Calculated properties

crystal; symmetry; theory; electronic DOS at the Fermi energy [per eV per atom]
Mn4GeC2As; P-6m2; r²SCAN; 0.34
MgZrZn3; Cmcm; r²SCAN; 0.48
Fe4Co3; I4/mmm; r²SCAN; 0.36
Sr3CaPd8; R3m; r²SCAN; 0.38
Mn4Pd7Au; P-1; r²SCAN; 0.44
CaCoRuSi2; I-4m2; r²SCAN; 0.55
MgNi5Al4; P4/mmm; r²SCAN; 0.46
Mn2FeAl; P4mm; r²SCAN; 0.47
La3Pd7P4; C2/m; r²SCAN; 0.31
Y2Zn3Sn3; Pmmm; r²SCAN; 0.38
Ca2RhGa3; R-3m; r²SCAN; 0.40
Ba2Au3Sn4Sb; P-4m2; r²SCAN; 0.33
Sc2CrC2; C2/m; r²SCAN; 0.38
Ba2ScAg3Bi4; P-4m2; r2SCAN+rVV10; 0.42
La5Sn2Sb2; Cmce; r2SCAN+rVV10; 0.72
Mg3Cu8In; R3m; r²SCAN; 0.40
Ca8PtAg2; Cm; r²SCAN; 0.69
Zr2VNi; P4/mmm; r²SCAN; 1.15
Mg3Au2Sn; P4/mmm; r²SCAN; 0.30
VMo2Rh3; Cmmm; r²SCAN; 0.63
BaPt2Ga5; Immm; r²SCAN; 0.27
La3Cu9In2; Immm; r²SCAN; 0.55
Sc2Pt4AlGe; Amm2; r²SCAN; 0.28
Zr3Ir2Pd; Cmmm; r²SCAN; 0.74